* the reaction NH3* → NH2* + H* on Mo(110) precovered with 1.7 (CH3)3CN per nm², 1.75 nm² cell: r²SCAN+rVV10//rev-vdW-DF2 (remark: the same calculation in rev-vdW-DF2 missed its lab check on clean surfaces' barriers; any barrier to entering the layer is left out) transition-state energy referenced to the vapor-phase reactant -0.42 eV
* the gas-phase dissociation LuOF → LuF + O: B2GP-PLYP-D3(BJ)//ωB97X-D3(BJ) (remark: not checked against measurements) bond dissociation energy at 0 K 5.07 eV
* clean (0001) surface of β-Si3N4, O atom (in C2H3O; bonded to C, and to Si of the surface) of reacted acetic acid (split into C2H3O (on N and Si) and OH (on Si)), coverage 0.67 per nm²: r²SCAN ΔSCF on r²SCAN+rVV10 geometries (remark: its lab check passed, but had no case like this; the surface is metastable, as it has a lower form; other products may be lower; less sure, as electrons probably drifted into a level that the hole pulls down) O 1s core ionization energy (relative to the vacuum level of the surface with no adsorbate, calibrated using one experimental peak) 538.98 eV
* gaseous Hf(MeCp)2, name: bis(methylcyclopentadienyl)hafnium: ωB97X-D3(BJ) (remark: a ground state's spin is unsure) E_ZPE 6.095 eV
* Ru(0001) slab with an ordered (2×2) overlayer of O adatoms in threefold hcp positions (¼ monolayer), Ru atom (in C14H17Ru; bonded to 10 C) of the adsorbed product of the step Ru(EtCp)2 → C14H17Ru* + H* (Ru(EtCp)2 dissociates at a C-H bond of an ethyl's CH3), coverage 0.99 per nm²: r²SCAN ΔSCF on r²SCAN+rVV10 geometries (remark: not checked against measurements; the product may have lower forms; less sure for a transition metal in a compound) core-level Ru 3d5/2 binding-energy shift (relative to Ru bonded to 10 C in gaseous Ru(EtCp)2, after adding the adsorbate-free surface's work function) -0.12 eV, initial-state part of the Ru 3d5/2 shift (relative to Ru bonded to 10 C in gaseous Ru(EtCp)2, after adding the adsorbate-free surface's work function) 1.48 eV, final-state (screening) part of the Ru 3d5/2 shift (relative to Ru bonded to 10 C in gaseous Ru(EtCp)2, after adding the adsorbate-free surface's work function) -1.60 eV
* an O vacancy holding one H in amorphous InGaZnO4 (cooled at 270 K/ps), mean over sites: r2SCAN (remark: a learned potential made the glass; not checked against measurements; leaves out levels buried in the valence band, so may be too shallow; some of its traps are shallow in r2SCAN, and may ionise in a larger cell) filled Kohn-Sham defect level relative to the conduction band minimum, charge -1 -0.29 eV
* amorphous In-Ga-Zn-O (In:Ga:Zn = 3:1:2), Ga atom (bonded to 5 O; 2.43 Å from the defect) at an O vacancy holding one H (charge +1; as H on metal; the missing O was bonded to 2 In and 1 Ga; nearest metals In at 2.0 Å, In at 2.4 Å, Ga at 2.4 Å, Ga at 3.2 Å and Zn at 3.5 Å): LAK on r²SCAN geometries (remark: such values missed their lab check; a learned potential made the glass) ⁷¹Ga C_Q 19.9 MHz
* AB-type thermal ALD of Rh on Rh(111) (A = RhCl3, B = 1,3-cyclohexadiene), doses: 10 Pa for 2 s then 100 Pa for 10 s, with 5 s purges, chd: 1,3-cyclohexadiene: a mean-field microkinetic model on optB88-vdW//rev-vdW-DF2 (worse than guessing on published processes) (remark: this model missed its lab check; no growth of Rh; that may be false, as this functional puts deposition too far uphill) net Rh growth per cycle at 100 °C 0.00 atoms/nm², net Rh growth per cycle at 200 °C 0.020 atoms/nm²
* interstitial H at the θ-CuAl2 (101)[010] symmetric tilt grain boundary, 1.08 solute atoms per nm²: PBEsol (remark: not checked against measurements; a lower structure of the clean boundary exists) segregation energy at the most favourable site relative to the corresponding bulk CuAl2 site, negative if bound -0.09 eV
* reaction [Cu(H2O)6]²⁺ + C2H3N3 ⇌ [Cu(C2H3N3)(H2O)5]²⁺ + H2O in aqueous solution, ligand, in any protonation state: 1,2,4-triazole: r²SCAN-D4/SMD//B3LYP-D4 with 12 explicit outer waters (remark: the same calculation in ωB97M-V/SMD missed its lab check; the method's mean absolute error on like measurements is 1.9 log units) log₁₀ K_bind (25 °C) 3.4
* an O vacancy with added 2 H near the interface of amorphous SiO2 on amorphous InGaZnO4, 0.7 Å into the amorphous InGaZnO4 from interface 2: r2SCAN (remark: one site in one model; a lower structure may be missing; the passivant doesn't stay bonded at the defect; binding against interstitial H probably comes from the glass's unlike sites, not an attraction; includes a wider rearrangement of the stack; an unsure charge correction; its depth differs with its charge; not checked against measurements) E_bind (>0 if bound) with respect to 2 separate H_i at 4.1 Å inside a-SiO2, E_F at the a-InGaZnO4 mid-gap 1.60 eV
* CoSi2 (No. 225), Ru diffusion by exchange with a vacancy, on Co's site, paired with a vacancy of Co: PBEsol on r²SCAN geometries (remark: not checked against measurements) solute–vacancy binding enthalpy at 0 K (positive when the pair is bound) 0.12 eV
* amorphous HfO2 with 6.7 OH per nm², (cyclopentadienyl)tris(dimethylamido)hafnium adsorbed on a full inhibitor layer of butyl(dimethylamino)dimethylsilane (bound by SiMe2(nBu)(NMe2) + H* → SiC6H15* + C2H7N; 2.5 per nm²), 1.19 nm² cell: HSE06-D3(BJ)//r²SCAN+rVV10 (remark: not checked against measurements; one patch of a glass that a learned potential made) molecular adsorption energy (negative if bound) -0.82 eV
* HfO2:Ca (Pca2₁, 3.12% cation-site substitution, 1.56% of O sites vacant for charge balance), (001) film at -3% biaxial strain, one quasi-random Hf31CaO63 cell, uniform polarization reversal through the tetragonal structure: HSE06 on r²SCAN+rVV10 geometries (remark: not checked against measurements) energy barrier to polarisation reversal, ΔE_b 65.8 meV per formula unit
* clean Cu(111), reaction Ru(EtCp)2 → C14H17Ru* + H* (by C-H scission; Ru(EtCp)2 = bis(ethylcyclopentadienyl)ruthenium) at a full inhibitor layer of methanethiol (bound by MeSH → CH3S* + ½ H2; 6.1 per nm²), less one molecule per cell,, 1.48 nm² cell: optB88-vdW//r²SCAN+rVV10 (remark: not checked against measurements; an unconfirmed saddle; the inhibitors move aside, over an unknown barrier) energy of the transition state with respect to the separated reactants 1.14 eV, barrier height measured from the adsorbed state 2.13 eV, transition-state energy difference between the inhibited and uninhibited surfaces (inhibited − uninhibited, each at its best site) 0.97 eV
* low-cristobalite SiO2 (101) facet terminated by single silanols at 4.9/nm², surface O atom (bonded to Si, and to Hf of the adsorbate; 0.4 Å below the adsorbate-free surface's top heavy atom) beside the adsorbed product of the step Hf-O-H* + ZnEt2 → Hf-O-ZnEt* + C2H6 (earlier: HfCl4 binds at O-H and loses Cl as HCl, then H2O replaces the grafted group's Cl with OH, releasing HCl (three times)), coverage 0.61 per nm²: r²SCAN on r²SCAN+rVV10 geometries (remark: the product may have lower forms) initial-state Bader charge of O (no core hole) -1.45 e, Bader charge of O with the core hole (hole charge included) -0.82 e